{"compound": "Sc2CuSi3", "space_group": "Fmmm", "method": "r2SCAN meta-GGA", "formation energy [eV atom⁻¹]": -0.6}
{"compound": "Pb3O4", "space_group": "Pbam", "method": "HSE06 hybrid DFT", "formation energy [eV atom⁻¹]": -0.9, "experiment": "Pb3O4 (P42/mbc): formation enthalpy -718 kJ/mol (298 K)"}
{"compound": "cubic perovskite SrMnO3", "method": "r2SCAN+U", "formation energy [eV atom⁻¹]": -2.5}
{"compound": "BiAl(BO3)2", "space_group": "C2", "method": "HSEsol", "formation energy [eV atom⁻¹]": -2.4}
{"compound": "ordered CdTe0.2S0.8", "space_group": "I-4", "method": "HSE06 hybrid DFT", "formation energy [eV atom⁻¹]": -0.7}
{"compound": "CdAlSbSe", "space_group": "Pmn21", "method": "r2SCAN+rVV10", "formation energy [eV atom⁻¹]": -0.5}
{"compound": "ScTi2N2", "space_group": "Immm", "method": "r2SCAN meta-GGA", "formation energy [eV atom⁻¹]": -1.7}
{"compound": "AgZn2AlO4", "space_group": "I-42m", "method": "HSE06 hybrid DFT", "formation energy [eV atom⁻¹]": -1.7}